DFT results

MgMo2O7 (Pa-3) / hybrid DFT (HSE06) / calculated min. direct gap 5.13 eV / calculated band gap with SOC 5.11 eV
In2Hf3S6 (P-31m), (0001) facet / DFT (r2SCAN) / surface formation energy 0.10 J m-2
CsSbSe3 (Immm) / r2SCAN+rVV10 / formation enthalpy -0.60 eV per atom
W2OsRh3 (P2/c) / DFT (r2SCAN) / transport spin polarization (negative if minority spins dominate) 0.00 % / minimum plasma frequency over all directions 3.86 eV / highest Drude plasma frequency along any direction 4.74 eV / ρλ product 11.7 10⁻¹⁶ Ω m² / resistivity × electron MFP, best axis 10.4 10⁻¹⁶ Ω m² / resistivity scaling figure of merit ρ0 × λ (worst axis) 15.0 10⁻¹⁶ Ω m²
Li18Cd11Sn10S38 (P1) / DFT (r2SCAN) / cell volume per atom 23.4 Å3/atom
CsSr5N10 (Cmmm) / r2SCAN+rVV10 / formation enthalpy -0.65 eV per atom
CdZn2SiAs2S2 (P-4m2) / DFT (r2SCAN) / modulus of elasticity in shear 34 GPa / elastic modulus (E) 88 GPa
Lu5Bi3S12 (C2) / hybrid DFT (HSE06) / calculated bandgap 3.04 eV
Tl2Ti2O5 (C2/m), (001) facet / r2SCAN+U+rVV10 / surface formation energy 0.31 J m-2
NaPtGa2 (Pnma) / r2SCAN+rVV10 / magnetization M 0.00 Bohr magnetons per atom
RuGaAl (Fdd2) / the study of doping limits (r2SCAN, against HSE06's band edges) / p-type Fermi-level pinning energy above the valence-band maximum -1.07 eV / n-type doping limit below the CBM -0.06 eV
Pr2IrAg (P21/m), NM calculation / DFT (r2SCAN) / formation enthalpy -0.52 eV per atom
Al3TiO6 (P1) / r2SCAN+U / modulus of elasticity in shear 126 GPa / elastic modulus (E) 321 GPa
Li2CO3·H2O (P21/c), (101) facet / r2SCAN+rVV10 (remark: about 1.0 eV less on a face of like energy) / ionisation potential from a semi-local functional 6.81 eV / semilocal electron affinity χ = E_vac − EC 0.72 eV
ZrFe24Ni23 (Fmmm) / DFT (PBEsol) / magnetization M 1.53 Bohr magnetons per atom
Ta3Ni2Si (Fd-3m) / r2SCAN, from the Fermi surface / average plasma frequency 1.55 eV